compound	space group	system	theory	remark	result
GeHfPd	Pnma	-	r2SCAN meta-GGA	-	atomic volume 16.8 Å³ per atom
Ag<sub>16</sub>O<sub>48</sub>PdTa<sub>15</sub>	R-3	(11-20) slab	r2SCAN meta-GGA	-	surface energy σ 1.21 J/m^2
Cu<sub>7</sub>Lu<sub>24</sub>NbO<sub>48</sub>	P1	-	r2SCAN+U	the magnetic order is undecided	total magnetic moment per atom 0.03 Bohr magnetons per atom
PtScZn	Cmcm	-	r2SCAN+rVV10	-	shear modulus 56 GPa; Young's modulus 148 GPa